Calculated properties

[MACE-MPA-0 (machine-learned potential)] NaMoIn2F6 [P4/mmm], P4/mmm order with 67% unlike pairs: volume = 17.7 Å³ per atom
[AK13] In2GaAlN4 [Amm2], +1% uniaxial strain along [100]: onset of strong absorption (10 per μm) = 2.980 eV, reflectance at 589 nm = 18.37 %, refractive index at 589 nm = 2.472, extinction coefficient at 589 nm = 0.243, refractive index at 193 nm = 2.352, extinction coefficient at 193 nm = 1.094
[LDA] tetragonal PtCo4 [I4/m], spins parallel: density of states within about 0.4 eV of the Fermi level = 1.320 states/eV per atom, spin polarisation near the Fermi level = -29.70 %, largest spin moment on one atom = 1.550 μB
[HSE06] Mg2HfGeO6 [R3]: lattice constant a = 5.123 Å, lattice constant c = 13.81 Å, density = 6.278 g/cm³, mean distance to the nearest neighbour = 1.949 Å, shortest distance from O to its first shell of neighbours = 1.862 Å, longest distance from O to its first shell of neighbours = 2.190 Å